Simulation summary

InGaAl4N2As4 (Cm) by BEEF-vdW (remark: doubtful: it includes the strain energy of another functional's geometry) => energy of mixing from InAl2NAs2 and GaAl2NAs2 in the P3m1 structure -4.273 meV/atom